Rb4KH5 (space group R-3m), -3% biaxial strain in the (0001) plane, other dimensions held; r2SCAN+D3(BJ); average ε∞ 2.683; long-wavelength index of refraction (isotropic average) 1.638; optical birefringence (extraordinary minus ordinary) 0.003
tetragonal Na₂NbO₃F (space group I4mm, No. 107); r2SCAN+D3(BJ)-ATM; average ε∞ 3.424; long-wavelength index of refraction (isotropic average) 1.851; optical birefringence (extraordinary minus ordinary) -0.327